Simulation summary

formula & space group & system & functional & remark & maximum zone-center phonon frequency (no LO-TO splitting) [cm^-1] \\
\hline
Mo2GeSn & R-3m & - & PET-OMat-S (machine-learned potential) & without LO-TO splitting & 311 \\
GaIn3Te2SeS & Cm, no. 8 & under +6.75% shear between [001] and [010] & PET-OMAD-S+D3(BJ) (machine-learned potential) & without LO-TO splitting & 288 \\
AuK2Br2Cl2 & Cmmm, no. 65 & biaxially strained by -0.5% in the (001) plane & PET-OMAD-S (machine-learned potential) & without LO-TO splitting & 276 \\
AsPO2F6 & P-1, no. 2 & under 8 GPa & r2SCAN+D3(BJ) & without LO-TO splitting & 1217 \\
ZnPd3CuHf & R3m, no. 160 & - & PET-OMat-S (machine-learned potential) & without LO-TO splitting & 342 \\
Hf2V3Pt & R-3m & +1.5% uniaxial strain along [0001], other dimensions held & PET-OMAD-S (machine-learned potential) & without LO-TO splitting & 301 \\
ZnAlCu2Mg8 & P422, no. 89 & - & GGA-PBEsol & without LO-TO splitting & 301 \\
As3BN4 & P-43m, no. 215 & - & HSE & without LO-TO splitting & 775 \\